Task: estimate the rev-vdW-DF2 result for cyclo[CH2CH2CH2CH2CH2]* → cyclo[CH2CH2CH2CH2CH]* + H* on Hf/N-terminated HfN(100) (remark: not checked against measurements; the program warned about an electronic state).
Answer: reaction energy E_rxn, non-interacting separate adsorbates -0.20 eV

Q: What does r²SCAN give for a Zn atom (bonded to 3 O; 2.39 Å from the defect) at interstitial H (charge +1; as a hydroxyl; nearest metals Ga at 2.2 Å, Zn at 2.3 Å, Zn at 2.4 Å, In at 3.1 Å and Ga at 3.1 Å) in low-density amorphous InGaZnO4 (4.75 g/cm³) (remark: such values missed their lab check; a learned potential made the glass; includes a lasting rearrangement of the glass)?
A: The electric quadrupole interaction constant C_Q(⁶⁷Zn) is 40.1 MHz and the η (EFG) is 0.79.

Task: estimate the PBEsol ΔSCF on r2SCAN+rVV10 geometries result for a C atom (in C6H18HfN3; bonded to 3 H and N; C-N 1.46 Å) of the adsorbed product of the step Hf(NMe2)4 → Hf(NMe2)3* + NMe2* on bare AlN(10-10) surface (θ = 1.08 nm⁻²) (remark: not checked against measurements; the product may have lower forms).
Answer: C 1s XPS chemical shift vs. C bonded to 3 H and one N in gaseous tetrakis(dimethylamido)hafnium -0.67 eV

Task: estimate the rev-vdW-DF2//r2SCAN+rVV10 result for the reaction Ru(tmm)(CO)3 → Ru(tmm)(CO)2* + CO* (Ru(tmm)(CO)3 = tricarbonyl(trimethylenemethane)ruthenium) at a full inhibitor layer of 2,2,6,6-tetramethyl-3,5-heptanedione (enol) (bound by Hthd → C11H19O2* + ½ H2; 1.3 per nm²), less one molecule per cell, on bare (111) face of copper (cell footprint 1.48 nm²) (remark: not checked against measurements; an unconfirmed saddle; the inhibitors move aside, over an unknown barrier).
Answer: transition-state level, with the zero of energy at the separated reactants -0.21 eV, activation energy Ea referenced to the adsorbed state 0.47 eV and change in transition-state energy due to the inhibitor (inhibited − uninhibited, most favorable site on each) -0.14 eV

Task: estimate the ωB97X-D3(BJ) result for the first-order saddle point on the gas-phase protolysis pathway from TaBr5 + HCOOH to Ta(HCOO)Br4 + HBr (on the singlet potential energy surface).
Answer: r(H–Br) for the bond being formed 1.43 Å and BO_Mayer(H–Br) of the forming bond 0.95

Task: estimate the r2SCAN+rVV10 result for the etch step (*Si)2SiBr2 + HBr(g) → (*Si)SiBr3 + *SiH (HBr breaking the Si-Si back bond; once the site has reacted with 1 HBr) on Si(111) covered by 1 ML Br (one per top Si atom) (simulation cell with a 1.15 nm² cross-section parallel to the surface) (remark: not checked against measurements; includes the strain of a crowded layer).
Answer: binding energy of the reactant on the surface before reaction (negative if bound) -0.24 eV

Q: What does r2SCAN+rVV10 give for Ta(NMe2)5 adsorbed on Ru(0001), with a quarter layer of O in hcp hollows (2×2) (molecular adsorbate, areal density 0.99 nm⁻²)?
A: The E_def,surf is 0.03 eV, the ΔE_def of the adsorbate is 0.32 eV, the interaction energy of the deformed adsorbate and surface is -2.34 eV and the adsorption energy contribution from nonlocal vdW correlation is -1.21 eV.

Task: estimate the rev-vdW-DF2 result for CN adlayer on Al-terminated Al3Ta(110) (1.4 nm² of surface per periodic cell).
Answer: surface work function at 0.7 adsorbates/nm² 4.11 eV and average Bader charge per adsorbate at a coverage of 0.7 nm⁻² -1.87 e

Task: estimate the GGA-PBEsol result for anatase-phase TiO2 with 2 Ga substituted for Ti and 1 O atom removed in a cell of 12 formula units (minimum-energy configuration among those examined, no residual stress, sp. gr. C2/m, anatase parent-cell axes (a ≤ b), monodomain at constant strain and 0 K) (remark: the same calculation in r2SCAN+rVV10 missed its lab check).
Answer: large-signal εr (E ∥ b, ±1 MV/cm) 44.3, induced polarisation along the b axis at 1 MV/cm 3.83 μC cm⁻² and dielectric energy density at an applied field of 1 MV/cm in the b direction 1.91 J/cm³

Q: What does ωB97M-V//ωB97X-D3(BJ) give for the gas-phase dissociation Ru(CO)4(NMe3)⁻ (in loosely held pieces) → Ru(CO)4⁻ + NMe3 (remark: not checked against measurements)?
A: The D(0 K) is 0.20 eV.

Task: estimate the rev-vdW-DF2 result for the loss of one F atom from adsorbed SiHF3 to the Mo(111) surface, leaving SiHF2* and F* (remark: this method missed its lab check; it probably has a faster way to split; the saddle is mainly another motion than the bond's breaking).
Answer: activation energy from the adsorbed reactant 0.17 eV and ETS relative to the gas-phase reactant -0.15 eV

Q: What does HSE06-D3(BJ)//r2SCAN+rVV10 give for the reaction aniline → NHPh* + H* (by N-H scission, opening one of the surface's Si-O bonds) on methylated amorphous SiO2 with 2.8 × 10¹⁴ Si-CH3/cm² and 1.4 × 10¹⁴ OH/cm² (SiOCH model) (cell footprint 1.45 nm²) (remark: not checked against measurements; one patch of a glass that a learned potential made; the slab may have a lower form)?
A: The reaction energy before product desorption, relative to the separated reactants is -0.63 eV.